Simulation summary

According to SevenNet-l3i5 (machine-learned potential), Pb8Se3S3 in C2/m has a bulk modulus of 27 GPa.
At the PET-OMat-S (machine-learned potential) level, Ta2Te4Ti in C2/m, no. 12 shows a bulk modulus of 67 GPa.
According to PBEsol, TaRh3 in R-3m has a bulk modulus of 294 GPa.
At the rVV10 level, HfSe2TaTe2 in P2/m, no. 10 shows a bulk modulus of 35 GPa.
According to EAM (force field), AlNi7 in I4/mmm, no. 139 has a bulk modulus of 177 GPa.
According to r2SCAN, AlTi4V in Amm2, no. 38 has a bulk modulus of 126 GPa.
According to MACE-MPA-0 (machine-learned potential), BiGePd in C2/m, no. 12 has a bulk modulus of 64 GPa.
According to MACE-MPA-0 (machine-learned potential), Sc2GeTe in P63/mmc has a bulk modulus of 66 GPa.
According to PBEsol, Co3Fe2Ni2Pt in Cmmm, no. 65 has a bulk modulus of 234 GPa.
According to PET-OMAD-S (machine-learned potential), AsHf2 in P-62m, no. 189 has a bulk modulus of 130 GPa.
According to PBEsol, CdPb2SeTe2 in C2/m, no. 12 has a bulk modulus of 42 GPa.
According to SevenNet-0 (machine-learned potential), Ag2Al2Mg6PdPtY6 in P-6, no. 174 has a bulk modulus of 52 GPa.
According to PBEsol, MgOSc3 in Pm-3m, no. 221 has a bulk modulus of 91 GPa.
According to MACE-MPA-0 (machine-learned potential), In3TiSn2O6 in C2/m has a bulk modulus of 96 GPa.
According to HSE12s, BaSSr2Te2 in C2/c, no. 15 has a bulk modulus of 37 GPa.
According to PBEsol, AsSb2Sn3 in I4/mmm, no. 139 has a bulk modulus of 63 GPa.